{"compound": "metal–ferroelectric–metal stack (P4mm BaTiO₃ (001) film, NiAl (001) electrodes with Ni termination, short-circuited)", "system": "17 cation-containing layers counted from one interface to the other in the polarization direction, BaO facing the electrodes, NiAl of CsCl type strained into registry with the film, atomically abrupt, monodomain", "method": "r2SCAN+rVV10", "remark": "not checked against measurements", "mean cation Bader charge in cation plane 1 [e]": 1.46, "mean cation Bader charge in cation plane 2 [e]": 2.28, "mean cation Bader charge in cation plane 3 [e]": 1.56, "mean cation Bader charge in cation plane 4 [e]": 2.29, "mean cation Bader charge in cation plane 5 [e]": 1.56, "mean cation Bader charge in cation plane 6 [e]": 2.29}
{"compound": "short-circuited Ru(0001)/wurtzite AlN(0001)/Ru(0001) capacitor", "system": "10 cation planes thick, hcp Ru strained to fit the film, abrupt single-domain model, planes counted from the interface that the polarization points away from", "method": "r2SCAN+rVV10", "remark": "not checked against measurements", "mean cation Bader charge in cation plane 1 [e]": 2.39, "mean cation Bader charge in cation plane 2 [e]": 2.40, "mean cation Bader charge in cation plane 3 [e]": 2.40, "mean cation Bader charge in cation plane 4 [e]": 2.40, "mean cation Bader charge in cation plane 5 [e]": 2.40, "mean cation Bader charge in cation plane 6 [e]": 2.40}
{"compound": "ferroelectric t-KNbO₃(001) (P4mm) between (001)-oriented aluminum plates with no voltage across them", "system": "17 cation planes thick, ending in KO, fcc Al strained to fit the film, abrupt single-domain model, planes counted from the interface that the polarization points away from", "method": "r2SCAN+rVV10", "remark": "not checked against measurements; an electrode reconstructed", "mean cation Bader charge in cation plane 1 [e]": 0.78, "mean cation Bader charge in cation plane 2 [e]": 2.85, "mean cation Bader charge in cation plane 3 [e]": 0.83, "mean cation Bader charge in cation plane 4 [e]": 2.86, "mean cation Bader charge in cation plane 5 [e]": 0.83, "mean cation Bader charge in cation plane 6 [e]": 2.86}
{"compound": "short-circuited MoSi₂(001)/HfO₂(001)/MoSi₂(001) capacitor with a ferroelectric Pca2_1 film and Si-terminated electrodes", "system": "8 cation planes thick, tetragonal MoSi2 strained to fit the film, abrupt single-domain model, polarization counted from cubic fluorite, planes counted from the interface that the polarization points away from", "method": "r2SCAN+rVV10", "remark": "not checked against measurements", "mean cation Bader charge in cation plane 1 [e]": 2.54, "mean cation Bader charge in cation plane 2 [e]": 2.66, "mean cation Bader charge in cation plane 3 [e]": 2.66, "mean cation Bader charge in cation plane 4 [e]": 2.66, "mean cation Bader charge in cation plane 5 [e]": 2.66, "mean cation Bader charge in cation plane 6 [e]": 2.66}
{"compound": "TiN/o-Hf₀.₅Zr₀.₅O₂/TiN stack in short circuit ((001)-oriented Pca2_1 film, Ti-terminated (111) electrodes)", "system": "8 cation planes thick, ordered alloy, rock-salt TiN strained to fit the film, abrupt single-domain model, polarization counted from cubic fluorite, with 1 O removed for each outermost cation at its top interface, polarized toward the top interface, planes counted from the interface that the polarization points away from", "method": "r2SCAN+rVV10", "remark": "not checked against measurements", "mean cation Bader charge in cation plane 1 [e]": 2.18, "mean cation Bader charge in cation plane 2 [e]": 2.67, "mean cation Bader charge in cation plane 3 [e]": 2.67, "mean cation Bader charge in cation plane 4 [e]": 2.67, "mean cation Bader charge in cation plane 5 [e]": 2.67, "mean cation Bader charge in cation plane 6 [e]": 2.66}
{"compound": "MoN/o-HfO₂/MoN stack in short circuit ((001)-oriented Pca2_1 film, Mo-terminated (0001) electrodes)", "system": "8-cation-layer film, MoN (NiAs structure) strained to the film lattice, abrupt monodomain model, polarization referenced to the cubic fluorite phase and pointing from the first layer to the last", "method": "r2SCAN+rVV10", "remark": "not checked against measurements; the electrode is strained by up to 5.7%", "mean cation Bader charge in cation plane 1 [e]": 2.40, "mean cation Bader charge in cation plane 2 [e]": 2.65, "mean cation Bader charge in cation plane 3 [e]": 2.65, "mean cation Bader charge in cation plane 4 [e]": 2.65, "mean cation Bader charge in cation plane 5 [e]": 2.65, "mean cation Bader charge in cation plane 6 [e]": 2.66}
{"compound": "t-HfO₂(100) (space group P42/nmc) between Si-terminated CoSi₂(001) electrodes in short circuit", "system": "8 cation planes thick, clamped to the polar phase's lattice, pseudocubic indices, fourfold axis in the plane along the polar phase's long axis, fluorite-type CoSi2 strained to fit the film, abrupt single-domain model, planes counted from an interface, mean of both sides", "method": "r2SCAN+rVV10", "remark": "not checked against measurements; the electrode is strained by up to 5.6%; the film's middle turned polar", "mean cation Bader charge in cation plane 1 [e]": 2.44, "mean cation Bader charge in cation plane 2 [e]": 2.66, "mean cation Bader charge in cation plane 3 [e]": 2.66, "mean cation Bader charge in cation plane 4 [e]": 2.66}
{"compound": "ferroelectric t-BaTiO₃(001) (P4mm) between (001)-oriented silver plates with no voltage across them", "system": "16 cation planes thick, ending in TiO2 below and BaO above, fcc Ag strained to fit the film, abrupt single-domain model, polarized toward the top interface, reached by spontaneous reversal from the opposite polarity, planes counted from the interface that the polarization points away from", "method": "r2SCAN+rVV10", "remark": "not checked against measurements", "mean cation Bader charge in cation plane 1 [e]": 2.21, "mean cation Bader charge in cation plane 2 [e]": 1.56, "mean cation Bader charge in cation plane 3 [e]": 2.28, "mean cation Bader charge in cation plane 4 [e]": 1.56, "mean cation Bader charge in cation plane 5 [e]": 2.28, "mean cation Bader charge in cation plane 6 [e]": 1.56}
{"compound": "polar o-phase (Pca21) ZrO₂(001) capacitor with SrO-terminated SrVO₃(001) top and bottom electrodes shorted together", "system": "8 cation planes thick, cubic perovskite SrVO3 strained to fit the film, abrupt single-domain model, polarization counted from cubic fluorite, planes counted from the interface that the polarization points away from", "method": "r2SCAN+rVV10", "remark": "not checked against measurements; the electrode is strained by up to 6.3%", "mean cation Bader charge in cation plane 1 [e]": 2.62, "mean cation Bader charge in cation plane 2 [e]": 2.68, "mean cation Bader charge in cation plane 3 [e]": 2.68, "mean cation Bader charge in cation plane 4 [e]": 2.68, "mean cation Bader charge in cation plane 5 [e]": 2.68, "mean cation Bader charge in cation plane 6 [e]": 2.68}
{"compound": "short-circuited Mo(110)/Hf₀.₅Zr₀.₅O₂(001)/Mo(110) capacitor with a polar Pca2_1 film", "system": "8 cation planes thick, ordered alloy, bcc Mo strained to fit the film, abrupt single-domain model, polarization counted from cubic fluorite, with 1/2 O added for each outermost cation at its top interface, polarized toward the top interface, planes counted from the interface that the polarization points away from", "method": "r2SCAN+rVV10", "remark": "not checked against measurements", "mean cation Bader charge in cation plane 1 [e]": 2.45, "mean cation Bader charge in cation plane 2 [e]": 2.67, "mean cation Bader charge in cation plane 3 [e]": 2.67, "mean cation Bader charge in cation plane 4 [e]": 2.67, "mean cation Bader charge in cation plane 5 [e]": 2.67, "mean cation Bader charge in cation plane 6 [e]": 2.67}
{"compound": "ferroelectric t-BaTiO₃(001) (P4mm) between (001)-oriented platinum plates with no voltage across them", "system": "17 cation planes thick, ending in TiO2, at -1% biaxial strain, fcc Pt strained to fit the film, abrupt single-domain model, planes counted from the interface that the polarization points away from", "method": "r2SCAN+rVV10", "remark": "not checked against measurements", "mean cation Bader charge in cation plane 1 [e]": 2.18, "mean cation Bader charge in cation plane 2 [e]": 1.57, "mean cation Bader charge in cation plane 3 [e]": 2.29, "mean cation Bader charge in cation plane 4 [e]": 1.56, "mean cation Bader charge in cation plane 5 [e]": 2.29, "mean cation Bader charge in cation plane 6 [e]": 1.56}
{"compound": "thin-film AlN(0001) capacitor (wurtzite phase, SrO-terminated SrIrO₃(001) electrodes, short-circuited)", "system": "8 cation planes thick, cubic perovskite SrIrO3 strained to fit the film, abrupt single-domain model, planes counted from the interface that the polarization points away from", "method": "r2SCAN+rVV10", "remark": "not checked against measurements; an electrode reconstructed", "mean cation Bader charge in cation plane 1 [e]": 2.38, "mean cation Bader charge in cation plane 2 [e]": 2.40, "mean cation Bader charge in cation plane 3 [e]": 2.40, "mean cation Bader charge in cation plane 4 [e]": 2.40, "mean cation Bader charge in cation plane 5 [e]": 2.40, "mean cation Bader charge in cation plane 6 [e]": 2.40}
{"compound": "short-circuited W(110)/Hf₀.₅Zr₀.₅O₂(001)/W(110) capacitor with a polar Pca2_1 film", "system": "8 cation planes thick, ordered alloy, bcc W strained to fit the film, abrupt single-domain model, polarization counted from cubic fluorite, with 1/2 O added and 1/2 H added for each outermost cation at its top interface, polarized toward the top interface, planes counted from the interface that the polarization points away from", "method": "r2SCAN+rVV10", "remark": "not checked against measurements", "mean cation Bader charge in cation plane 1 [e]": 2.44, "mean cation Bader charge in cation plane 2 [e]": 2.67, "mean cation Bader charge in cation plane 3 [e]": 2.67, "mean cation Bader charge in cation plane 4 [e]": 2.67, "mean cation Bader charge in cation plane 5 [e]": 2.67, "mean cation Bader charge in cation plane 6 [e]": 2.67}
{"compound": "a shorted capacitor of wurtzite Al0.67Sc0.33N (0001) between Ti-ended TiN(111) electrodes", "system": "8 cation planes thick, ordered alloy with zigzag chains of the rarer cation, at -1% biaxial strain, rock-salt TiN strained to fit the film, abrupt single-domain model, planes counted from the interface that the polarization points away from", "method": "r2SCAN+rVV10", "remark": "not checked against measurements; the electrode is strained by up to 6.5%", "mean cation Bader charge in cation plane 1 [e]": 2.15, "mean cation Bader charge in cation plane 2 [e]": 2.23, "mean cation Bader charge in cation plane 3 [e]": 2.23, "mean cation Bader charge in cation plane 4 [e]": 2.22, "mean cation Bader charge in cation plane 5 [e]": 2.22, "mean cation Bader charge in cation plane 6 [e]": 2.22}
{"compound": "capacitor at V = 0 (film: wurtzite GaN (0001), both electrodes: TiN (111) with N termination)", "system": "single-domain slab with 8 cation planes, rock-salt-structured TiN strained to match it, abrupt contacts, planes indexed in the direction of the polarization", "method": "r2SCAN+rVV10", "remark": "not checked against measurements; the electrode is strained by up to 6.6%; an electrode reconstructed", "mean cation Bader charge in cation plane 1 [e]": 1.62, "mean cation Bader charge in cation plane 2 [e]": 1.62, "mean cation Bader charge in cation plane 3 [e]": 1.62, "mean cation Bader charge in cation plane 4 [e]": 1.62, "mean cation Bader charge in cation plane 5 [e]": 1.62, "mean cation Bader charge in cation plane 6 [e]": 1.62}
{"compound": "P4mm PbZr₀.₅Ti₀.₅O₃(001) slab between two MoO₂-terminated SrMoO₃(001) electrodes held at the same potential", "system": "17 cation planes thick, ending in PbO, ordered alloy, cubic perovskite SrMoO3 strained to fit the film, abrupt single-domain model, planes counted from the interface that the polarization points away from", "method": "r2SCAN+rVV10", "remark": "not checked against measurements", "mean cation Bader charge in cation plane 1 [e]": 1.43, "mean cation Bader charge in cation plane 2 [e]": 2.46, "mean cation Bader charge in cation plane 3 [e]": 1.40, "mean cation Bader charge in cation plane 4 [e]": 2.46, "mean cation Bader charge in cation plane 5 [e]": 1.40, "mean cation Bader charge in cation plane 6 [e]": 2.46}
{"compound": "WZ Al₀.₆₇Sc₀.₃₃N(0001) between Ti-terminated TiB₂(0001) plates with no voltage across them", "system": "8 cation planes thick, ordered alloy with zigzag chains of the rarer cation, AlB2-type TiB2 strained to fit the film, abrupt single-domain model, planes counted from the interface that the polarization points away from", "method": "r2SCAN+rVV10", "remark": "not checked against measurements; the electrode is strained by up to 6.8%", "mean cation Bader charge in cation plane 1 [e]": 2.14, "mean cation Bader charge in cation plane 2 [e]": 2.22, "mean cation Bader charge in cation plane 3 [e]": 2.23, "mean cation Bader charge in cation plane 4 [e]": 2.23, "mean cation Bader charge in cation plane 5 [e]": 2.23, "mean cation Bader charge in cation plane 6 [e]": 2.23}
{"compound": "Ru(0001)/m-Hf₀.₅Zr₀.₅O₂(001) (P21/c)/Ru(0001) capacitor under short-circuit boundary conditions", "system": "8 cation planes thick, ordered alloy, clamped to the polar phase's lattice, twofold axis a along the polar phase's long axis, hcp Ru strained to fit the film, abrupt single-domain model, planes counted from an interface, mean of both sides", "method": "r2SCAN+rVV10", "remark": "not checked against measurements; the electrode is strained by up to 5.9%", "mean cation Bader charge in cation plane 1 [e]": 2.49, "mean cation Bader charge in cation plane 2 [e]": 2.66, "mean cation Bader charge in cation plane 3 [e]": 2.66, "mean cation Bader charge in cation plane 4 [e]": 2.66}
{"compound": "short-circuited Ru(0001)/ZrO₂(001)/Ru(0001) capacitor with a polar Pca2_1 film", "system": "8 cation planes thick, hcp Ru strained to fit the film, abrupt single-domain model, polarization counted from cubic fluorite, planes counted from the interface that the polarization points away from", "method": "r2SCAN+rVV10", "remark": "not checked against measurements; the electrode is strained by up to 5.5%", "mean cation Bader charge in cation plane 1 [e]": 2.58, "mean cation Bader charge in cation plane 2 [e]": 2.68, "mean cation Bader charge in cation plane 3 [e]": 2.68, "mean cation Bader charge in cation plane 4 [e]": 2.68, "mean cation Bader charge in cation plane 5 [e]": 2.68, "mean cation Bader charge in cation plane 6 [e]": 2.68}
{"compound": "short-circuited metal-ferroelectric-metal capacitor with (001)-oriented Pca21 Hf₀.₅Zr₀.₅O₂ and RhAl(110) electrodes", "system": "8 cation planes thick, ordered alloy, CsCl-type RhAl strained to fit the film, abrupt single-domain model, polarization counted from cubic fluorite, polarized from bottom to top, with one O moved from the film's outermost layer into the electrode at the top interface, one per 79 Å², neutral cell, planes counted from the interface that the polarization points away from", "method": "r2SCAN+rVV10", "remark": "not checked against measurements; an electrode reconstructed; the defect is spread over several sites", "mean cation Bader charge in cation plane 1 [e]": 2.51, "mean cation Bader charge in cation plane 2 [e]": 2.67, "mean cation Bader charge in cation plane 3 [e]": 2.67, "mean cation Bader charge in cation plane 4 [e]": 2.67, "mean cation Bader charge in cation plane 5 [e]": 2.67, "mean cation Bader charge in cation plane 6 [e]": 2.67}
{"compound": "metal–ferroelectric–metal stack (P4mm KNbO₃ (001) film, CoAl (001) electrodes with Co termination, short-circuited)", "system": "17 cation-containing layers counted from one interface to the other in the polarization direction, NbO₂ facing the electrodes, CoAl of CsCl type strained into registry with the film, atomically abrupt, monodomain", "method": "r2SCAN+rVV10", "remark": "not checked against measurements", "mean cation Bader charge in cation plane 1 [e]": 2.53, "mean cation Bader charge in cation plane 2 [e]": 0.83, "mean cation Bader charge in cation plane 3 [e]": 2.86, "mean cation Bader charge in cation plane 4 [e]": 0.83, "mean cation Bader charge in cation plane 5 [e]": 2.87, "mean cation Bader charge in cation plane 6 [e]": 0.83}
{"compound": "wurtzite Al₀.₆₇Sc₀.₃₃N(0001) film sandwiched between two Mo(110) electrodes under short-circuit boundary conditions", "system": "10 cation planes thick, ordered alloy with zigzag chains of the rarer cation, bcc Mo strained to fit the film, abrupt single-domain model, planes counted from the interface that the polarization points away from", "method": "r2SCAN+rVV10", "remark": "not checked against measurements", "mean cation Bader charge in cation plane 1 [e]": 2.18, "mean cation Bader charge in cation plane 2 [e]": 2.23, "mean cation Bader charge in cation plane 3 [e]": 2.23, "mean cation Bader charge in cation plane 4 [e]": 2.23, "mean cation Bader charge in cation plane 5 [e]": 2.23, "mean cation Bader charge in cation plane 6 [e]": 2.23}
{"compound": "a shorted capacitor of monoclinic (P21/c) ZrO2 (001) between Si-ended CoSi2(001) electrodes", "system": "8 cation planes thick, clamped to the polar phase's lattice, twofold axis a along the polar phase's long axis, fluorite-type CoSi2 strained to fit the film, abrupt single-domain model, planes counted from an interface, mean of both sides", "method": "r2SCAN+rVV10", "remark": "not checked against measurements", "mean cation Bader charge in cation plane 1 [e]": 2.48, "mean cation Bader charge in cation plane 2 [e]": 2.67, "mean cation Bader charge in cation plane 3 [e]": 2.67, "mean cation Bader charge in cation plane 4 [e]": 2.67}
{"compound": "a shorted capacitor of polar (Pca21) HfO2 (001) between Zr-ended ZrN(111) electrodes", "system": "8 cation planes thick, rock-salt ZrN strained to fit the film, abrupt single-domain model, polarization counted from cubic fluorite, planes counted from the interface that the polarization points away from", "method": "r2SCAN+rVV10", "remark": "not checked against measurements; the electrode is strained by up to 6.9%", "mean cation Bader charge in cation plane 1 [e]": 2.18, "mean cation Bader charge in cation plane 2 [e]": 2.66, "mean cation Bader charge in cation plane 3 [e]": 2.66, "mean cation Bader charge in cation plane 4 [e]": 2.66, "mean cation Bader charge in cation plane 5 [e]": 2.66, "mean cation Bader charge in cation plane 6 [e]": 2.65}
{"compound": "short-circuited Pt(110)/Hf₀.₅Zr₀.₅O₂(001)/Pt(110) capacitor with a polar Pca2_1 film", "system": "8 cation planes thick, ordered alloy, fcc Pt strained to fit the film, abrupt single-domain model, polarization counted from cubic fluorite, polarized from bottom to top, with one O moved from the film's outermost layer into the electrode at the top interface, one per 79 Å², neutral cell, planes counted from the interface that the polarization points away from", "method": "r2SCAN+rVV10", "remark": "not checked against measurements; the electrode is strained by up to 5.7%; an electrode reconstructed; the defect is spread over several sites", "mean cation Bader charge in cation plane 1 [e]": 2.61, "mean cation Bader charge in cation plane 2 [e]": 2.67, "mean cation Bader charge in cation plane 3 [e]": 2.67, "mean cation Bader charge in cation plane 4 [e]": 2.67, "mean cation Bader charge in cation plane 5 [e]": 2.67, "mean cation Bader charge in cation plane 6 [e]": 2.67}
{"compound": "short-circuited Mo(110)/HfO₂(001)/Mo(110) capacitor with a polar Pca2_1 film", "system": "8 cation planes thick, bcc Mo strained to fit the film, abrupt single-domain model, polarization counted from cubic fluorite, planes counted from the interface that the polarization points away from", "method": "r2SCAN+rVV10", "remark": "not checked against measurements", "mean cation Bader charge in cation plane 1 [e]": 2.45, "mean cation Bader charge in cation plane 2 [e]": 2.66, "mean cation Bader charge in cation plane 3 [e]": 2.66, "mean cation Bader charge in cation plane 4 [e]": 2.66, "mean cation Bader charge in cation plane 5 [e]": 2.66, "mean cation Bader charge in cation plane 6 [e]": 2.66}
{"compound": "P4mm PbZr₀.₅Ti₀.₅O₃(001) slab between two SrO-terminated SrIrO₃(001) electrodes held at the same potential", "system": "17 cation planes thick, ending in (Zr,Ti)O2, ordered alloy, cubic perovskite SrIrO3 strained to fit the film, abrupt single-domain model, planes counted from the interface that the polarization points away from", "method": "r2SCAN+rVV10", "remark": "not checked against measurements", "mean cation Bader charge in cation plane 1 [e]": 2.46, "mean cation Bader charge in cation plane 2 [e]": 1.41, "mean cation Bader charge in cation plane 3 [e]": 2.47, "mean cation Bader charge in cation plane 4 [e]": 1.41, "mean cation Bader charge in cation plane 5 [e]": 2.47, "mean cation Bader charge in cation plane 6 [e]": 1.41}
{"compound": "short-circuited Ru(0001)/wurtzite Al₀.₈₆Sc₀.₁₄N(0001)/Ru(0001) capacitor", "system": "8 cation planes thick, ordered alloy with zigzag chains of the rarer cation, hcp Ru strained to fit the film, abrupt single-domain model, planes counted from the interface that the polarization points away from", "method": "r2SCAN+rVV10", "remark": "not checked against measurements", "mean cation Bader charge in cation plane 1 [e]": 2.31, "mean cation Bader charge in cation plane 2 [e]": 2.32, "mean cation Bader charge in cation plane 3 [e]": 2.32, "mean cation Bader charge in cation plane 4 [e]": 2.32, "mean cation Bader charge in cation plane 5 [e]": 2.32, "mean cation Bader charge in cation plane 6 [e]": 2.32}
{"compound": "metal–ferroelectric–metal stack (P4mm KNbO₃ (001) film, RhAl (001) electrodes with Rh termination, short-circuited)", "system": "17 cation-containing layers counted from one interface to the other in the polarization direction, KO facing the electrodes, RhAl of CsCl type strained into registry with the film, atomically abrupt, monodomain", "method": "r2SCAN+rVV10", "remark": "not checked against measurements; the electrode is strained by up to 5.6%", "mean cation Bader charge in cation plane 1 [e]": 0.78, "mean cation Bader charge in cation plane 2 [e]": 2.84, "mean cation Bader charge in cation plane 3 [e]": 0.83, "mean cation Bader charge in cation plane 4 [e]": 2.86, "mean cation Bader charge in cation plane 5 [e]": 0.83, "mean cation Bader charge in cation plane 6 [e]": 2.86}
{"compound": "a shorted capacitor of polar (Pca21) Hf0.5Zr0.5O2 (001) between VO2-ended SrVO3(001) electrodes", "system": "8 cation planes thick, ordered alloy, cubic perovskite SrVO3 strained to fit the film, abrupt single-domain model, polarization counted from cubic fluorite, planes counted from the interface that the polarization points away from", "method": "r2SCAN+rVV10", "remark": "not checked against measurements; the electrode is strained by up to 6.8%; an electrode reconstructed", "mean cation Bader charge in cation plane 1 [e]": 2.66, "mean cation Bader charge in cation plane 2 [e]": 2.67, "mean cation Bader charge in cation plane 3 [e]": 2.67, "mean cation Bader charge in cation plane 4 [e]": 2.67, "mean cation Bader charge in cation plane 5 [e]": 2.67, "mean cation Bader charge in cation plane 6 [e]": 2.67}
{"compound": "ferroelectric t-PbTiO₃(001) (P4mm) between (001)-oriented silver plates with no voltage across them", "system": "17 cation planes thick, ending in TiO2, fcc Ag strained to fit the film, abrupt single-domain model, planes counted from the interface that the polarization points away from", "method": "r2SCAN+rVV10", "remark": "not checked against measurements; the electrode is strained by up to 5.0%", "mean cation Bader charge in cation plane 1 [e]": 2.24, "mean cation Bader charge in cation plane 2 [e]": 1.44, "mean cation Bader charge in cation plane 3 [e]": 2.31, "mean cation Bader charge in cation plane 4 [e]": 1.43, "mean cation Bader charge in cation plane 5 [e]": 2.31, "mean cation Bader charge in cation plane 6 [e]": 1.44}
{"compound": "metal-ferroelectric-metal stack of (111)-oriented Pca2_1 Hf₀.₅Zr₀.₅O₂ and Cu(111) electrodes at zero bias", "system": "6-cation-layer ordered-alloy film, fcc Cu coherently strained to it, single domain, atomically abrupt interfaces, cubic fluorite as the polarization reference, P pointing from layer 1 to the last layer", "method": "r2SCAN+rVV10", "remark": "not checked against measurements; the electrode is strained by up to 5.7%", "mean cation Bader charge in cation plane 1 [e]": 2.62, "mean cation Bader charge in cation plane 2 [e]": 2.68, "mean cation Bader charge in cation plane 3 [e]": 2.68, "mean cation Bader charge in cation plane 4 [e]": 2.68, "mean cation Bader charge in cation plane 5 [e]": 2.68, "mean cation Bader charge in cation plane 6 [e]": 2.57}